Simulation summary

[a mean-field microkinetic model on r²SCAN+rVV10//rev-vdW-DF2 (worse than guessing on published processes)] thermal ALD of W on W(110) using WOCl4 and (CH3)3CNH2, doses: 10 Pa for 2 s then 100 Pa for 10 s, with 5 s purges (remark: this model missed its lab check; no growth of W, with solid WCl3 favoured; that may be false, as this functional puts deposition too far uphill): net W growth per cycle (200 °C) = 0.00 atoms/nm²